First-principles data

Zn substituting for one Rh atom 0.7 Å beneath the stepped Rh(211) surface by r2SCAN+rVV10 on rescaled rev-vdW-DF2 geometries (remark: the same calculation in rev-vdW-DF2 missed its lab check on pure metals; the slab may have a lower magnetic state) => substitutional formation energy E<sub>form</sub> (Zn supplied by solid zinc, Rh removed to solid rhodium) -1.20 eV, E<sub>seg</sub> (vs. equivalent site 4.5 Å deep, negative when this site is preferred) -0.78 eV